Computed values

compound, space group, system, theory, remark, density of states within about 0.4 eV of the Fermi level [states/eV per atom]
monoclinic Sn2Ge3C, "Cm, No. 8", -, r2SCAN+rVV10, -, 0.137
rhombohedral In3Se4, "R-3m, No. 166", "lutetium on the indium site (6-fold site), 1-in-12 replacement", vdW-DF-C09, -, 0.243
tetragonal ordered Hf1.5Zr0.5Rh, "P4mm, No. 99", "titanium on the hafnium site (next to 5 Hf, 4 Rh and 4 Zr), 1-in-12 replacement", GAM, -, 0.853
orthorhombic Ni2YbSi2, "Fmmm, No. 69", -, PBEsol, doubtful, 2.436
cubic NiSi2, "Fm-3m, No. 225", -, TPSS, -, 0.301
tetragonal Ga2Cu5Mg, "P4/mmm, No. 123", "neutral vacant copper site (14-fold site), 32 atoms per supercell", r2SCAN, -, 0.268
cubic Ag3AsO4, "P-43n, No. 218", -, v2-sregTM, -, 0.302
hexagonal AlMo2Nb2C3, "P63/mmc, No. 194", "tungsten on the molybdenum site, W doping level: 25%", TASK, -, 0.416
monoclinic Bi2Pd3S2, "C2/m, No. 12", "nickel on the palladium site (site 2 of 3), 1-in-12 replacement", HSE06, -, 0.233
tetragonal Mo2C, "I4/mcm, No. 140", -, optB88-vdW, -, 0.622
monoclinic ordered Sn0.125Ge0.875, "C2/m, No. 12", -, r2SCAN, -, 0.033
orthorhombic AlGaPtSc, "Cmc21, No. 36", "cadmium on the aluminum site, 1-in-8 replacement", r2SCAN, -, 0.401
trigonal Nb2TaN3, "P-3m1, No. 164", "bismuth on the niobium site (site 1 of 2), 1-in-16 replacement", r2SCAN+SOC, -, 0.219
orthorhombic Al5Ag4Ca2, "Fmmm, No. 69", "cadmium on the aluminum site (site 3 of 3), 1-in-15 replacement", HSE06, -, 0.267
orthorhombic BiIn3Au12, "Amm2, No. 38", "neutral vacant indium site (site 2 of 2), 32 atoms per supercell", SCAN+rVV10, -, 0.288
cubic NbHfBa2O6, "Fm-3m, No. 225", -, HSE03, -, 0.211